DFT results

Calculations on the point defect Ru_Fe in triclinic Ni3Co3Fe2 (#2) (site fraction 1/8) with DFT (PBEsol) yield a unit-cell edge length a of 2.458 angstrom, a unit-cell edge length b of 4.292 angstrom, a unit-cell parameter c of 8.199 angstrom, an average bond length at the dopant site (12 nearest neighbors) of 2.497 angstrom and a relative change in volume per atom of 0.732 %.
Calculations on rhombohedral In6Cu2CoNi6 (#148) with SOGGA11 (remark: doubtful: it includes the strain energy of another functional's geometry) yield a formation enthalpy of -0.02 eV per atom.
With hybrid DFT (HSE06), we obtain for a (11-20) slab of hexagonal Sc2PAs (#194) (d_slab = 3.8 Å) a theoretical band gap of 1.77 eV.
Calculations on the point defect Vac_Be (q = 0) (10-fold site) in tetragonal WBe12 (#139) (periodic cell with 52 atoms) with OFR2 yield a density of states within about 0.4 eV of the Fermi energy of 0.157 states/eV per atom.